Simulation summary

[r2SCAN+rVV10] SrInC6Se2 [P3, trigonal]: E_f = -0.55 eV per atom
[DFT-r2SCAN] KPt2O4 [I41/a] (remark: the magnetic order is undecided): maximum on-site magnetic moment = 0.07 μ_B, volume magnetization μ0M = 0.04 T, absolute value of the spin polarization at EF = 16 %, E(lowest non-FM order) − E(FM) = 0.0 meV per magnetic atom